{"compound": "reaction Ru(EtCp)(dmpd)* → Ru(cyclo[C(CHCH3)CHCHCHCH])(dmpd)* + H* on Ru(0001)", "system": "dmpd: 2,4-dimethylpentadienyl", "method": "harmonic transition-state theory on r2SCAN+rVV10//rev-vdW-DF2", "remark": "the same calculation in rev-vdW-DF2 missed its lab check on barriers; an adsorbed state has a lower form, perhaps behind a barrier", "200 °C forward rate constant, log10(k/s⁻¹)": 9.9, "300 °C forward rate constant, log10(k/s⁻¹)": 10.4, "400 °C forward rate constant, log10(k/s⁻¹)": 10.7}